First-principles data

According to r²SCAN ΔSCF, an O atom (neighbours In at 2.09 Å (which has 6 O), In at 2.14 Å (6 O), In at 2.15 Å (5 O), Zn at 2.15 Å (5 O)) in amorphous oxide with a metal composition of In:Ga:Zn = 2:2:1 (defect-free, melt-quenched sample 2) (remark: not checked against measurements; a learned potential made the glass) has an O 1s core-level shift (CLS) from the mean O binding energy in the pristine film of -0.04 eV. At the HSE06 ΔSCF on r²SCAN geometries level, the boron interstitial in α-quartz SiO2 (charge -1, atom: O with 1 B at 1.31 Å and 1 Si at 1.78 Å, part of the defect) (remark: such values missed their lab check) shows an O 1s core-level shift (CLS) referenced to the ideal bulk crystal of -2.39 eV. At the r²SCAN ΔSCF on HSE06 geometries level, an O atom (bonded to 3 Hf at 2.04 to 2.16 Å; 1.8 Å from the defect's centre; 3.4 Å into the amorphous HfO2 from the interface) at an O vacancy (charge +2; 2.7 Å into the amorphous HfO2 from the interface) in a stack of a-HfO2/a-SiO2 stack (remark: atoms' shifts narrowly missed their lab check; one small model of the interface; includes a wider rearrangement of the stack) shows an O 1s binding energy shift with respect to the same atom without the defect of 0.83 eV. At the r²SCAN ΔSCF level, a defect pair of gallium-site aluminum and a gallium vacancy in Ga1 In1 O4 Zn1 [P2/m, #10] (Ga and Zn ordered in rows, charge -3, atom: O with 1 Al at 1.73 Å and 2 Zn at 1.88 to 2.01 Å, 1.7 Å from the defect) (remark: such values missed their lab check) shows an O 1s BE shift referenced to the same crystallographic site in the pristine host of -2.22 eV, an O 1s core-level binding energy shift relative to the average over O sites in the perfect crystal of -1.95 eV, an initial-state term of ΔEB(O 1s) (defective minus perfect crystal, same site) of -2.50 eV and a core-hole screening component of the oxygen 1s XPS chemical shift vs. the same crystallographic site in the defect-free crystal of 0.28 eV. At the HSE06 ΔSCF level, an O atom (bonded to 3 Al at 1.77 to 1.92 Å; 5.0 Å into the amorphous Al2O3 from the interface) in a stack of a-Al2O3/a-InGaZn4O7 stack (remark: atoms' shifts narrowly missed their lab check; one small model of the interface; includes this model's interface dipole) shows an O 1s binding energy shift relative to the average inside the amorphous InGaZn4O7 of 0.12 eV. At the PBEsol ΔSCF on HSE06 geometries level, an O atom (bonded to 3 Hf at 2.05 to 2.19 Å; 5.0 Å from the defect's centre; 4.3 Å into the amorphous HfO2 from the interface) at an O vacancy (charge +2; 1.7 Å into the amorphous HfO2 from the interface) in a stack of a-HfO2/a-Al2O3 stack (remark: atoms' shifts narrowly missed their lab check; one small model of the interface; includes a wider rearrangement of the stack) shows a ΔEB(O 1s) referenced to the average line position inside the a-HfO2 layer without the defect of 0.71 eV, an O 1s core-level shift in the initial-state approximation, relative to the average for atoms inside the amorphous HfO2 in the absence of the defect of 0.68 eV and a total minus initial-state O 1s BE shift, both measured from the mean line inside the amorphous HfO2 with the defect absent of 0.03 eV. According to r²SCAN ΔSCF, an O atom (neighbours Zn at 1.96 Å (which has 4 O), Zn at 1.98 Å (4 O), Zn at 2.13 Å (4 O), In at 2.17 Å (5 O); 2.84 Å from the defect) at an O vacancy (charge 0; the missing O was bonded to 4 Zn; nearest metals Zn at 1.7 Å, Zn at 1.9 Å, Zn at 2.1 Å, Zn at 2.8 Å and Zn at 2.9 Å) in amorphous In-Zn oxide (In:Zn = 1:5) (remark: not checked against measurements; a learned potential made the glass; it may ionize in a larger cell) has an O 1s core-level shift (CLS) from the mean O binding energy in the pristine film of 0.16 eV. At the LAK ΔSCF on r²SCAN geometries level, an O atom (bonded to 2 Ti at 1.93 to 2.14 Å and 2 Hf at 2.13 to 2.46 Å; 4.6 Å from the defect's centre; 1.9 Å into the monoclinic HfO2(010) from the electrode's outer plane) at an O vacancy (2.1 Å into the monoclinic HfO2(010) from the electrode's outer plane) in a stack of monoclinic HfO2(010) between TiN(001) electrodes with 7.5 more O per nm² (remark: atoms' shifts narrowly missed their lab check; one small model of the interface; includes a wider rearrangement of the stack; the shift's zero is unsure by a few tenths of an eV) shows an O 1s XPS chemical shift relative to the average binding energy 3–5.5 Å from the metal electrode in defect-free monoclinic HfO2(010) of -0.32 eV. At the LAK ΔSCF on r²SCAN geometries level, an O atom (neighbours Ga at 1.82 Å (which has 4 O), Zn at 1.90 Å (4 O), In at 2.16 Å (5 O); 2.71 Å from the defect) at interstitial H (charge -1; as H on metal; nearest metals Zn at 1.7 Å, Zn at 1.7 Å, Ga at 2.8 Å, Zn at 3.0 Å and In at 3.1 Å) in amorphous oxide with a metal composition of In:Ga:Zn = 5:1:6 (remark: not checked against measurements; a learned potential made the glass; usually not the lowest form at this charge; without the cell's charged background, about 0.2 eV higher per unit of positive charge) shows an O 1s core-level shift (CLS) from the mean O binding energy in the pristine film of -0.25 eV. According to HSE06 ΔSCF, an O atom (bonded to 1 H at 0.96 Å and 1 Si at 1.61 Å with an angle of 124°; 3.3 Å into the amorphous SiO2 from the interface) in a stack of Si(001) with an overlayer of SiO2 (model 2) (remark: atoms' shifts narrowly missed their lab check; one small model of the interface) has an O 1s binding energy shift relative to the average inside the amorphous SiO2 of -0.13 eV. According to r²SCAN ΔSCF, a hydroxyl's O at interstitial H (charge +1) in non-crystalline Ga-Zn oxide of metal composition Ga:Zn = 1:5 (remark: a learned potential made the glass; without the cell's charged background, about 0.2 eV higher per unit of positive charge; some sites include a lasting rearrangement of the glass) has a mean O 1s core-level binding-energy shift over 8 sites (relative to the O mean in the defect-free film) of 1.58 eV, an O 1s binding energy minus its mean over O atoms in the defect-free film, lowest of 8 sites of 1.07 eV and an O 1s binding energy minus its mean over O atoms in the defect-free film, highest of 8 sites of 2.06 eV. At the PBEsol ΔSCF on r²SCAN geometries level, the oxygen self-interstitial in m-ZrO2 (charge 0, on the O site with 3 Zr at 2.05 to 2.16 Å, atom: O with 1 O at 1.48 Å and 3 Zr at 2.20 to 2.39 Å, part of the defect) (remark: such values missed their lab check) shows an O 1s core-level binding energy shift relative to the average over O sites in the perfect crystal of 2.25 eV. According to HSE06 ΔSCF on r²SCAN geometries, an O atom (of a hydroxyl; neighbours Zn at 1.97 Å (which has 4 O), Zn at 2.02 Å (4 O), In at 2.24 Å (6 O); H at 1.006 Å; 1.01 Å from the defect) at interstitial H (charge +1; as a hydroxyl; nearest metals Zn at 2.2 Å, Ga at 2.4 Å, Zn at 2.4 Å, In at 2.6 Å and In at 2.8 Å) in amorphous oxide with a metal composition of In:Ga:Zn = 2:1:1 (remark: a learned potential made the glass; without the cell's charged background, about 0.2 eV higher per unit of positive charge) has an O 1s core-level shift (CLS) from the mean O binding energy in the pristine film of 1.61 eV. According to r²SCAN ΔSCF, an O atom (neighbours Ga at 1.82 Å (which has 4 O), In at 2.09 Å (5 O), In at 2.13 Å (5 O); 2.74 Å from the defect) at an O vacancy (charge +2; the missing O was bonded to 1 In and 2 Ga; nearest metals In at 2.2 Å, Ga at 3.0 Å, Ga at 3.0 Å, Zn at 3.1 Å and Ga at 3.4 Å) in amorphous oxide with a metal composition of In:Ga:Zn = 1:1:2 (remark: not checked against measurements; a learned potential made the glass; without the cell's charged background, about 0.2 eV higher per unit of positive charge) has an O 1s core-level shift (CLS) from the mean O binding energy in the pristine film of 0.03 eV. At the HSE06 ΔSCF level, an O atom (bonded to 1 Si at 1.65 Å and 3 Y at 2.22 to 2.62 Å; 1.0 Å into the amorphous Y2O3 from the interface) in a stack of amorphous Y2O3 on amorphous SiO2 (remark: atoms' shifts narrowly missed their lab check; one small model of the interface) shows an O 1s binding energy shift relative to the average inside the amorphous Y2O3 of 1.50 eV. According to RPBE ΔSCF on r²SCAN+rVV10 geometries, an O atom (bonded to H and C, and to Al of the surface) of intact adsorbed EtOH on bare NiAl(110) (coverage 1.08 per nm²) (remark: not checked against measurements) has a core-level O 1s binding-energy shift (relative to O bonded to H and C in gaseous EtOH, after adding the adsorbate-free surface's work function) of -0.28 eV.